Calculated properties

LAK on r2SCAN geometries predicts that an O atom (bonded to 1 In and 2 Ga; 2.54 Å from the defect) at an O vacancy holding one H (charge -1; as H on metal; the missing O was bonded to 1 In and 3 Ga; nearest metals In at 2.0 Å, Ga at 2.1 Å, Ga at 2.2 Å, Ga at 2.4 Å and Ga at 3.2 Å) in amorphous indium-gallium oxide (1:2 In:Ga) (remark: such values missed their lab check; a learned potential made the glass; metals trap two of the electrons, and in HSE06 such forms are almost never as stable as charge +1) has a quadrupole coupling C_Q of ¹⁷O of 5.02 MHz.